Simulation summary

- U2PdC2 (I4/mmm): PBEsol energy of formation -0.14 eV/atom
- Na2CeN2 (P-3m1, no. 164): r2SCAN energy of formation -0.79 eV/atom
- Pd3InSn2 (P63/mmc): r2SCAN-L (remark: doubtful: it includes the strain energy of another functional's geometry) energy of formation -0.40 eV/atom
- Ta6W5Co (Immm): r2SCAN energy of formation -0.07 eV/atom
- Au3Cu4Si (P4/mmm): TM (remark: doubtful: it includes the strain energy of another functional's geometry) energy of formation -0.02 eV/atom
- In2AlBP4 (Amm2, no. 38): PET-MAD-S 1.6 (machine-learned potential) energy of formation -0.24 eV/atom
- AuHg2GaTe4 (I-4, no. 82): HSE06 energy of formation -0.29 eV/atom
- CsRbK2Ca4Bi4 (I4mm): r2SCAN energy of formation -0.89 eV/atom